With PBEsol, we obtain for Al3P2N in I-4m2, No. 119 an energy of formation of -0.66 eV/atom.
Calculations on SrLa2TiO6 in R-3, No. 148 with r²SCAN+rVV10 yield a hole mass (harmonic mean over directions) of 1.554 m_e.
In experiments on Na3P (P63/mmc), the formation enthalpy is -32 kcal/mol, or -0.347 eV/atom (Na3As type). Calculations on Na3As-type Na3P with TM yield an energy of formation of -0.34 eV/atom.
With WC, we obtain for Cs2NaLiZn2Se4 in C222, No. 21 a mean electron mass of 0.19 m_e.
Calculations on ZnInF6 in R-3, No. 148 with r2SCAN yield a density of states within about 0.2 eV of the Fermi level of 0.856 states/eV per atom.
Calculations on MgCdO2 in Pmmn with PET-OMAD-S (machine-learned potential) (remark: without LO-TO splitting) yield a top optical phonon of 495 cm-1.
With r²SCAN+D4, we obtain for CdInGaSe2Te2 in C2, No. 5 (at a pressure of 4 GPa) a static permittivity of 10.8.
With LDA, we obtain for NbRh2Hg in I4/mmm (+2% biaxial strain in the (001) plane) a computed band gap of 0.00 eV.